La2Ni3RhGa4 [P-4m2] by r2SCAN meta-GGA → unscreened plasma energy of the conduction electrons 3.91 eV, lowest of the three principal unscreened plasma energies 2.70 eV, energy of the lowest-lying plasmon 13.47 eV, localised surface plasmon Q factor (−ε_1/ε_2) for 633 nm light 0.20, absorptance averaged over the solar spectrum in the opaque limit 38 %, VLT (10 nm film) 26 %
Ti5ON4 [Immm] by r2SCAN meta-GGA → unscreened plasma energy of the conduction electrons 7.23 eV, lowest of the three principal unscreened plasma energies 6.67 eV, energy of the lowest-lying plasmon 12.43 eV, localised surface plasmon Q factor (−ε_1/ε_2) for 633 nm light 2.7, absorptance averaged over the solar spectrum in the opaque limit 20 %, VLT (10 nm film) 57 %
Y5Zn2Sb [I4/mcm] by r2SCAN meta-GGA → unscreened plasma energy of the conduction electrons 1.80 eV, lowest of the three principal unscreened plasma energies 1.74 eV, energy of the lowest-lying plasmon 13.29 eV, localised surface plasmon Q factor (−ε_1/ε_2) for 633 nm light 0.21, absorptance averaged over the solar spectrum in the opaque limit 46 %, VLT (10 nm film) 41 %
ScPdZn [Cmcm] by r2SCAN meta-GGA → unscreened plasma energy of the conduction electrons 4.92 eV, lowest of the three principal unscreened plasma energies 4.42 eV, energy of the lowest-lying plasmon 12.58 eV, localised surface plasmon Q factor (−ε_1/ε_2) for 633 nm light 0.51, absorptance averaged over the solar spectrum in the opaque limit 39 %, VLT (10 nm film) 41 %
La6IrPt2Br3 [C2/m] by r2SCAN+rVV10 → unscreened plasma energy of the conduction electrons 2.53 eV, lowest of the three principal unscreened plasma energies 1.16 eV, energy of the lowest-lying plasmon 10.63 eV, absorptance averaged over the solar spectrum in the opaque limit 59 %, VLT (10 nm film) 58 %, spectral width of the indefinite-permittivity range 0.10 eV
ZrTiAl [P63/mmc] by r2SCAN meta-GGA → unscreened plasma energy of the conduction electrons 3.72 eV, lowest of the three principal unscreened plasma energies 3.24 eV, energy of the lowest-lying plasmon 16.16 eV, absorptance averaged over the solar spectrum in the opaque limit 45 %, VLT (10 nm film) 22 %, spectral width of the indefinite-permittivity range 0.00 eV
Ti3Ir2In3 [P-62m] by r2SCAN meta-GGA → unscreened plasma energy of the conduction electrons 2.07 eV, lowest of the three principal unscreened plasma energies 1.66 eV, energy of the lowest-lying plasmon 13.83 eV, localised surface plasmon Q factor (−ε_1/ε_2) for 633 nm light 0.06, absorptance averaged over the solar spectrum in the opaque limit 41 %, VLT (10 nm film) 20 %
La2Ir3AuSn4 [P-4m2] by r2SCAN meta-GGA → unscreened plasma energy of the conduction electrons 3.87 eV, lowest of the three principal unscreened plasma energies 1.93 eV, energy of the lowest-lying plasmon 13.97 eV, localised surface plasmon Q factor (−ε_1/ε_2) for 633 nm light 0.06, absorptance averaged over the solar spectrum in the opaque limit 43 %, VLT (10 nm film) 35 %
Th4PdPt3 [Pmm2] by r2SCAN meta-GGA → unscreened plasma energy of the conduction electrons 4.66 eV, lowest of the three principal unscreened plasma energies 4.15 eV, energy of the lowest-lying plasmon 13.63 eV, localised surface plasmon Q factor (−ε_1/ε_2) for 633 nm light 0.33, absorptance averaged over the solar spectrum in the opaque limit 41 %, VLT (10 nm film) 34 %
LaIrGa2 [P21/m] by r2SCAN meta-GGA → unscreened plasma energy of the conduction electrons 3.42 eV, lowest of the three principal unscreened plasma energies 2.99 eV, energy of the lowest-lying plasmon 14.08 eV, absorptance averaged over the solar spectrum in the opaque limit 43 %, VLT (10 nm film) 24 %, spectral width of the indefinite-permittivity range 0.00 eV
Pd2Cu3Au3 [Immm] by r2SCAN meta-GGA → unscreened plasma energy of the conduction electrons 6.49 eV, lowest of the three principal unscreened plasma energies 6.16 eV, localised surface plasmon Q factor (−ε_1/ε_2) for 633 nm light 0.74, absorptance averaged over the solar spectrum in the opaque limit 30 %, VLT (10 nm film) 31 %, spectral width of the indefinite-permittivity range 0.00 eV
LaY2Ag2 [Cmcm] by r2SCAN meta-GGA → unscreened plasma energy of the conduction electrons 3.21 eV, lowest of the three principal unscreened plasma energies 2.09 eV, energy of the lowest-lying plasmon 11.17 eV, localised surface plasmon Q factor (−ε_1/ε_2) for 633 nm light 0.34, absorptance averaged over the solar spectrum in the opaque limit 40 %, VLT (10 nm film) 35 %
TiRuRh2 [P4/mmm] by r2SCAN meta-GGA → unscreened plasma energy of the conduction electrons 6.58 eV, lowest of the three principal unscreened plasma energies 6.37 eV, energy of the lowest-lying plasmon 9.80 eV, absorptance averaged over the solar spectrum in the opaque limit 31 %, VLT (10 nm film) 9 %, spectral width of the indefinite-permittivity range 0.00 eV
BaRhAgSn2 [I-4m2] by r2SCAN meta-GGA → unscreened plasma energy of the conduction electrons 4.41 eV, lowest of the three principal unscreened plasma energies 4.26 eV, energy of the lowest-lying plasmon 11.23 eV, absorptance averaged over the solar spectrum in the opaque limit 47 %, VLT (10 nm film) 41 %, spectral width of the indefinite-permittivity range 0.00 eV
Pd5CuGa6 [Cmmm] by r2SCAN meta-GGA → unscreened plasma energy of the conduction electrons 6.41 eV, lowest of the three principal unscreened plasma energies 5.78 eV, energy of the lowest-lying plasmon 13.39 eV, localised surface plasmon Q factor (−ε_1/ε_2) for 633 nm light 0.59, absorptance averaged over the solar spectrum in the opaque limit 30 %, VLT (10 nm film) 32 %
Ca2NiRh3Sb4 [P-4m2] by r2SCAN meta-GGA → unscreened plasma energy of the conduction electrons 4.30 eV, lowest of the three principal unscreened plasma energies 3.00 eV, energy of the lowest-lying plasmon 15.91 eV, localised surface plasmon Q factor (−ε_1/ε_2) for 633 nm light 0.38, absorptance averaged over the solar spectrum in the opaque limit 42 %, VLT (10 nm film) 45 %
Mn4ZnInC2 [P-6m2] by r2SCAN meta-GGA → unscreened plasma energy of the conduction electrons 2.50 eV, energy of the lowest-lying plasmon 12.71 eV, absorptance averaged over the solar spectrum in the opaque limit 45 %, VLT (10 nm film) 22 %, spectral width of the indefinite-permittivity range 0.00 eV, average interband ε₂ between 800 and 2500 nm 44
Ca2Zn12Ga5 [R-3m] by r2SCAN meta-GGA → unscreened plasma energy of the conduction electrons 4.72 eV, lowest of the three principal unscreened plasma energies 4.44 eV, energy of the lowest-lying plasmon 12.75 eV, localised surface plasmon Q factor (−ε_1/ε_2) for 633 nm light 0.56, absorptance averaged over the solar spectrum in the opaque limit 24 %, VLT (10 nm film) 11 %
PdAu5Zn6 [Cmmm] by r2SCAN meta-GGA → unscreened plasma energy of the conduction electrons 8.71 eV, lowest of the three principal unscreened plasma energies 8.49 eV, localised surface plasmon Q factor (−ε_1/ε_2) for 633 nm light 3.4, absorptance averaged over the solar spectrum in the opaque limit 18 %, VLT (10 nm film) 46 %, spectral width of the indefinite-permittivity range 0.00 eV
NaCl-type cerium monoantimonide by r2SCAN+rVV10 → unscreened plasma energy of the conduction electrons 1.18 eV, energy of the lowest-lying plasmon 9.71 eV, absorptance averaged over the solar spectrum in the opaque limit 61 %, VLT (10 nm film) 35 %, average interband ε₂ between 800 and 2500 nm 8.3
Au8ZnSn2 [C2/m] by r2SCAN meta-GGA → unscreened plasma energy of the conduction electrons 5.67 eV, lowest of the three principal unscreened plasma energies 4.86 eV, localised surface plasmon Q factor (−ε_1/ε_2) for 633 nm light 1.3, absorptance averaged over the solar spectrum in the opaque limit 24 %, VLT (10 nm film) 28 %, spectral width of the indefinite-permittivity range 0.00 eV
HoAuAl [Pnma] by r2SCAN meta-GGA → unscreened plasma energy of the conduction electrons 3.63 eV, lowest of the three principal unscreened plasma energies 2.81 eV, energy of the lowest-lying plasmon 13.97 eV, localised surface plasmon Q factor (−ε_1/ε_2) for 633 nm light 0.20, absorptance averaged over the solar spectrum in the opaque limit 42 %, VLT (10 nm film) 31 %
MgPdPt6 [P4/mmm] by r2SCAN meta-GGA → unscreened plasma energy of the conduction electrons 5.31 eV, lowest of the three principal unscreened plasma energies 4.87 eV, localised surface plasmon Q factor (−ε_1/ε_2) for 633 nm light 0.85, absorptance averaged over the solar spectrum in the opaque limit 25 %, VLT (10 nm film) 19 %, spectral width of the indefinite-permittivity range 0.00 eV
TiMnCoPt [F-43m] by r2SCAN meta-GGA → unscreened plasma energy of the conduction electrons 3.65 eV, energy of the lowest-lying plasmon 13.43 eV, absorptance averaged over the solar spectrum in the opaque limit 47 %, VLT (10 nm film) 13 %, average interband ε₂ between 800 and 2500 nm 18
Ba2Pd [I41/amd] by r2SCAN meta-GGA → unscreened plasma energy of the conduction electrons 2.09 eV, lowest of the three principal unscreened plasma energies 2.00 eV, energy of the lowest-lying plasmon 6.37 eV, localised surface plasmon Q factor (−ε_1/ε_2) for 633 nm light 0.41, absorptance averaged over the solar spectrum in the opaque limit 51 %, VLT (10 nm film) 51 %
LaAuIn [Pnma] by r2SCAN meta-GGA → unscreened plasma energy of the conduction electrons 3.02 eV, lowest of the three principal unscreened plasma energies 2.91 eV, energy of the lowest-lying plasmon 11.73 eV, localised surface plasmon Q factor (−ε_1/ε_2) for 633 nm light 0.07, absorptance averaged over the solar spectrum in the opaque limit 45 %, VLT (10 nm film) 27 %
Ca2Pt2As [Immm] by r2SCAN meta-GGA → unscreened plasma energy of the conduction electrons 4.02 eV, lowest of the three principal unscreened plasma energies 0.47 eV, energy of the lowest-lying plasmon 11.97 eV, localised surface plasmon Q factor (−ε_1/ε_2) for 633 nm light 0.11, absorptance averaged over the solar spectrum in the opaque limit 49 %, VLT (10 nm film) 38 %
RuPtGaAl [Pmmm] by r2SCAN meta-GGA → unscreened plasma energy of the conduction electrons 4.73 eV, lowest of the three principal unscreened plasma energies 4.42 eV, energy of the lowest-lying plasmon 19.87 eV, absorptance averaged over the solar spectrum in the opaque limit 49 %, VLT (10 nm film) 24 %, spectral width of the indefinite-permittivity range 0.00 eV
Y2Pt6Ga [C2/m] by r2SCAN meta-GGA → unscreened plasma energy of the conduction electrons 3.85 eV, lowest of the three principal unscreened plasma energies 3.55 eV, energy of the lowest-lying plasmon 12.78 eV, localised surface plasmon Q factor (−ε_1/ε_2) for 633 nm light 0.04, absorptance averaged over the solar spectrum in the opaque limit 42 %, VLT (10 nm film) 19 %
Ca3Cu2Zn2Si4 [Immm] by r2SCAN meta-GGA → unscreened plasma energy of the conduction electrons 3.75 eV, lowest of the three principal unscreened plasma energies 2.70 eV, energy of the lowest-lying plasmon 14.09 eV, absorptance averaged over the solar spectrum in the opaque limit 51 %, VLT (10 nm film) 31 %, spectral width of the indefinite-permittivity range 0.00 eV
La2Pt8Ge [Amm2] by r2SCAN meta-GGA → unscreened plasma energy of the conduction electrons 3.83 eV, lowest of the three principal unscreened plasma energies 3.12 eV, energy of the lowest-lying plasmon 12.45 eV, localised surface plasmon Q factor (−ε_1/ε_2) for 633 nm light 0.26, absorptance averaged over the solar spectrum in the opaque limit 39 %, VLT (10 nm film) 22 %
Zr2MnAl [P4/mmm] by r2SCAN meta-GGA → unscreened plasma energy of the conduction electrons 2.98 eV, lowest of the three principal unscreened plasma energies 1.93 eV, energy of the lowest-lying plasmon 15.75 eV, localised surface plasmon Q factor (−ε_1/ε_2) for 633 nm light 0.45, absorptance averaged over the solar spectrum in the opaque limit 39 %, VLT (10 nm film) 27 %